DFT results

| crystal | space group | case | theory | surface formation energy [J/m^2] |
|---|---|---|---|---|
| Dy2CdS4 | Fd-3m | (100) surface | r²SCAN | 0.68 |
| tetragonal Zn2GeSiAs4 | I-4, No. 82 | (101) surface | r2SCAN+rVV10 | 0.94 |
| monoclinic ZrPbTl2Se4 | C2/c, No. 15 | (310) surface | r²SCAN | 0.26 |
| ZnTi2N MAX phase | - | (10-10) surface | r2SCAN+rVV10 | 2.01 |
| rhombohedral Ag2Te2Se | R-3m, No. 166 | (10-1) surface | r2SCAN+rVV10 | 0.41 |
| SrZrF6 | Cmme | (310) surface | r²SCAN | 0.60 |
| cubic Y4Si3 | I-43d, No. 220 | (211) surface | r²SCAN | 1.34 |
| Ti5Al2C3 | R-3m | (0001) surface | GGA-PBEsol | 2.06 |
| defect chalcopyrite Ga2CdTe4 | - | (100) surface | r2SCAN+rVV10 | 0.52 |
| cubic AlOsNb6 | Pm-3, No. 200 | (111) surface | r²SCAN | 2.60 |
| rhombohedral Zr2CO | R-3m, No. 166 | (0001) surface | r²SCAN | 1.39 |
| L12 Pt3Ti | - | (111) surface | r²SCAN | 1.84 |